DFT results

Calculations on the elementary step *SiO → *O + *Si on the Al/Ni-terminated (110) surface of NiAl with r2SCAN+rVV10//rev-vdW-DF2 (remark: not checked against measurements) yield a reaction energy with each species adsorbed separately of 0.10 eV.